clean W(110), Mo(CO)6 adsorbed on a full inhibitor layer of bis(dimethylamino)dimethylsilane (bound by SiMe2(NMe2)2 → SiC4H12N* + C2H6N*; 1.3 per nm²), less one molecule per cell,, 1.48 nm² of surface per supercell / r²SCAN+rVV10 (remark: the adsorbed molecule has taken so much charge that it has all but reacted) / shortest distance from the molecule's C to the surface's W: 2.06 Å / height of the precursor's Mo above the undisturbed layer's top heavy atom: -1.0 Å / net Bader charge of the adsorbed molecule: -3.35 e